First-principles data

Compound & Space group & Method & Vzz at the Sc nucleus [×10²¹ V/m²] & (Vxx − Vyy)/Vzz at the Sc site & Sc NQCC (absolute value) [MHz] & Highest ν_NQR(Sc) [MHz] & Vzz at the Ti nucleus [×10²¹ V/m²] & (Vxx − Vyy)/Vzz at the Ti site \\
\hline
ScTiAg4 & P4/mmm & DFT (r2SCAN) & 1.04 & 0.00 & 5.54 & 1.19 & 2.12 & 0.00 \\